Simulation summary

[WC] P-Ti3AlC, +2.25% strain applied along the [110] axis: density of states within about 0.2 eV of the Fermi level = 0.633 states/eV per atom
[rVV10] monoclinic Hf1 Se1 Te1 in #12, under 6 GPa: density of states within about 0.2 eV of the Fermi level = 0.192 states/eV per atom
[r2SCAN] hexagonal La1 Sc3 in #187: density of states within about 0.2 eV of the Fermi level = 1.574 states/eV per atom, mean Fermi velocity = 2.180 10⁵ m/s, Drude plasma energy (mean over directions) = 3.073 eV, Drude plasma energy (in the basal plane) = 3.105 eV, Drude plasma energy (along c) = 3.007 eV, resistivity times mean free path, ρλ (mean over directions) = 14.99 10⁻¹⁶ Ω m²
[HSE06] ScHfRuNi in F-43m: density of states within about 0.2 eV of the Fermi level = 0.555 states/eV per atom, mean Fermi velocity = 5.470 10⁵ m/s
[PBEsol] rhombohedral ordered Mg0.75Zn0.25Te in #166: density of states within about 0.2 eV of the Fermi level = 0.205 states/eV per atom
[r2SCAN] tetragonal Ge2 La1 Ru2 Zn1 in #99, in the MgLaRu2Ge2 lattice: density of states within about 0.2 eV of the Fermi level = 0.368 states/eV per atom, Drude plasma energy (mean over directions) = 2.917 eV, Drude plasma energy (in the basal plane) = 3.020 eV, Drude plasma energy (along c) = 2.698 eV, resistivity times mean free path, ρλ (mean over directions) = 25.52 10⁻¹⁶ Ω m², resistivity times mean free path, ρλ (in the basal plane) = 23.02 10⁻¹⁶ Ω m²
[rev-vdW-DF2] tetragonal Ge1 Ni1 Pd1 in #129, ε_biax = +1.5% in the (110) plane, all other strains zero: density of states within about 0.2 eV of the Fermi level = 0.186 states/eV per atom
[r2SCAN+D3(BJ)] rhombohedral Au2 Ga2 Se3 Te1 in #160: density of states within about 0.2 eV of the Fermi level = 0.342 states/eV per atom